We ran r²SCAN on the surface vacancy on fcc Cu(331) (ideal cut) (remark: not checked against measurements) and found that its formation energy with respect to the bulk is 0.30 eV.